First-principles data

Formula  Symmetry  System  Theory  Remark  Substitution energy [eV]
monoclinic AgAlSe2O8  C2/m  zinc incorporated on the aluminum sublattice (Zn_Al), 1/4 substitution  r²SCAN+rVV10  doubtful: it includes the strain energy of another functional's geometry  5.24
rhombohedral SiGe  R3  arsenic incorporated on the germanium sublattice (As_Ge) (next to 2 Ge and 2 Si), 1/16 substitution  DFT-HSE06  doubtful: it includes the strain energy of another functional's geometry  0.19
rhombohedral BaCaPtAl  R3m  lanthanum incorporated on the barium sublattice (La_Ba), 1/7 substitution  DFT-r2SCAN  -  -0.19
TaPd  P4/nmm  Ga substituting for Pd, 1 in 16  DFT-PBEsol  -  0.52